Computed values

Compound  System  Method  Remark  Result
m-hafnium(IV) oxide  interstitial H paired with substitutional In on the Hf site, q = +1, S = 1/2, approximately C1 symmetry  r²SCAN on HSE06 geometries  -  total hydrogen spin population 0.00 electrons; total hafnium spin population -0.03 electrons; total indium spin population 0.00 electrons; total oxygen spin population 1.03 electrons
m-zirconium(IV) oxide  interstitial H paired with substitutional Sc on the Zr site, q = +1, S = 1/2, approximately C1 symmetry  DD-PBE0 on HSE06 geometries  a lower, rearranged state exists  total hydrogen spin population 0.00 electrons; total oxygen spin population 1.04 electrons; total scandium spin population -0.01 electrons; total zirconium spin population -0.03 electrons